DFT results

formula & symmetry & theory & formation enthalpy [eV/atom] & experiment \\
\hline
BaIBr2 & P-1 & r2SCAN+rVV10 & -1.85 & - \\
orthorhombic Ba₂Nb₂O₇ & Ima2 & DFT-PBEsol & -2.94 & - \\
hexagonal AcGaSi & P-6m2 & r2SCAN+rVV10 & -0.72 & - \\
Sm3InC & Pm-3m & DFT-PBEsol & -0.41 & - \\
ZnPt(CN)4 & I4/mmm & DFT-r2SCAN & 0.18 & - \\
CsSc3Bi2Te2 & R-3m & r2SCAN+rVV10 & -1.16 & - \\
tetragonal ZrF₄ & I-42m & DFT-r2SCAN & -3.99 & ZrF4 (C2/c): formation enthalpy -445 kcal/mol (single crystal, 298 K) \\
monoclinic Ho₂MgTiO₆ & P2₁/c & DFT-PBEsol & -3.35 & - \\
AsPO4 & Cm & DFT-r2SCAN & -1.85 & - \\
tetragonal CeGeO₄ & I4₁/amd & r2SCAN+rVV10 & -2.77 & - \\
monoclinic HgCdS₂ & C2/c & r2SCAN+rVV10 & -0.49 & - \\
orthorhombic PaNi & Cmcm & DFT-r2SCAN & -0.32 & - \\
orthorhombic B₂O₃ & Imm2 & DFT-r2SCAN & -2.48 & B2O3 (phase not stated): formation enthalpy -1263.6 kJ/mol (298 K) \\
cubic Rh₂CdSn & Fm-3m & DFT-r2SCAN & -0.38 & - \\
hexagonal RhPdSi & P-62m & DFT-r2SCAN & -0.70 & - \\
monoclinic TaSe₂Br₂ & C2/m & r2SCAN+rVV10 & -0.83 & - \\
trigonal NaGe₂HO & P-3m1 & r2SCAN+rVV10 & -0.73 & - \\
CuZn2GaS4 & I-42m & DFT-r2SCAN & -0.85 & - \\
r-BN & R3m & r2SCAN+D4 & -1.40 & formation enthalpy -247.6 kJ/mol (r-BN (rhombohedral), 298 K, derived from measured w-BN to r-BN transformation enthalpy, transformation enthalpy calorimetry) \\
Ca2MgWO6 & P21/c & DFT-r2SCAN & -3.01 & - \\
SrPt2P & P6222 & DFT-r2SCAN & -1.05 & - \\
orthorhombic Li(NH₃)I & Cmc2₁ & vdW-DF-cx & -0.68 & - \\
monoclinic Li₁₁O₄(PO₄) & P2 & DFT-r2SCAN & -2.08 & - \\
orthorhombic BiMg₂O₂(PO₄) & Pnma & DFT-r2SCAN & -2.50 & - \\